DFT results

Compound; System; Method; Remark; ΔE_rxn (electronic) [eV]; Free energy change of the reaction at 200 °C, 1 bar of each gas [eV]; Free energy change of the reaction at 300 °C, 1 bar of each gas [eV]; Free energy change of the reaction at 400 °C, 1 bar of each gas [eV]
reaction TiBr₄(g) + 4 SiH₃CH₃(g) → TiSi₂(s) + 2 SiBr₂(g) + 4 H₂(g) + 4 CH₄(g), per TiBr₄ consumed; -; r2SCAN+rVV10//rev-vdW-DF2; this method missed its lab check, putting depositions too far uphill; 2.21; -0.49; -1.04; -1.59
Mo(C₆H₆)₂ (g) + 6 NH₃ (g) = Mo (s) + 6 HCN (g) + 6 CH₄ (g); -; r2SCAN+rVV10//rev-vdW-DF2; this method missed its lab check, putting depositions too far uphill; 5.52; 0.82; -0.02; -0.84
reaction Co(acac)3(g) + 1/2 Si2H6(g) → CoSi(s) + 9/2 C2H4(g) + 6 CO(g) + 3 H2(g); acac: acetylacetonate; rev-vdW-DF2; this method missed its lab check, putting depositions too far uphill; 9.69; -0.19; -2.00; -3.79
reaction 3 TaSi2(s) + TaH3Cp2(g) → 6 SiC(s) + 4 TaC(s) + 13/2 H2(g); -; r2SCAN+rVV10//rev-vdW-DF2; this method missed its lab check, putting depositions too far uphill; -5.74; -9.71; -10.28; -10.86
reaction Ni2Al3(s) + NiCp2(g) → 3 NiAl(s) + 15/2 C(s) + 5/2 CH4(g); -; optB88-vdW//rev-vdW-DF2; this method missed its lab check, putting depositions too far uphill; -6.35; -7.07; -7.21; -7.33
reaction 4 Ni2Al3(s) + [Al(N(CH3)2)3]2(g) → 8 NiAl(s) + 6 AlN(s) + 3 C(s) + 9 CH4(g); -; RPBE//rev-vdW-DF2; this method missed its lab check, putting depositions too far uphill; -16.14; -21.69; -22.67; -23.63
the reaction Rh(CH2CHCHCH2)Cp(g) + 47/6 O3(g) → Rh(s) + 9 CO2(g) + 11/2 H2O(g); -; RPBE//rev-vdW-DF2; this method missed its lab check, putting depositions too far uphill; -60.68; -63.99; -64.77; -65.53
reaction Al(CH3CH(CH2)CH3)3(g) + NiCp(NO)(g) → NiAl(s) + 4/5 CpH(g) + CH3CH(CH3)CH3(g) + 2 CH3C(CH2)CH3(g) + CO(g) + 3/5 H2(g) + 1/2 N2(g); -; RPBE//rev-vdW-DF2; this method missed its lab check, putting depositions too far uphill; -2.08; -5.20; -5.78; -6.36